First-principles data

a Ga vacancy near the interface of Al2O3 on As-terminated In0.5Ga0.5As(001), 5.4 Å into the In0.5Ga0.5As from interface 2, the lower As-terminated (001) face of In0.5Ga0.5As against Al2O3, at a site bonded to 4 As by TASK (remark: one site in one model; one charge is only metastable; the defect moves or rebonds away from this site; includes a wider rearrangement of the stack; the same calculation in HSE06 missed its lab check) => defect transition level (-1/-2) above EV of In0.5Ga0.5As 0.84 eV
an In vacancy near the interface of pseudomorphic In0.5Ga0.5As on InP(001), 8.1 Å into the In0.5Ga0.5As from interface 1, at a site bonded to 4 As by r2SCAN meta-GGA (remark: one site in one model; a metastable level in HSE06; the same calculation in HSE06 missed its lab check) => defect transition level (-1/-2) above EV of In0.5Ga0.5As 0.19 eV